Calculated properties

formula  symmetry  system  functional  density of states within about 0.2 eV of the Fermi level [states/eV per atom]
SnMo₃  P6₃/mmc  (0001)-oriented surface, 4.7 Å film  PW91  0.784